Calculated properties

[r²SCAN] elpasolite Cs₂KVF₆: density = 4.23 g/cc, signed distance to the hull of all other phases (positive above) = -45 meV/atom, atomisation energy per atom = 4.44 eV/atom [experiment: density 4.2 g/cm³ (elpasolite, powder)]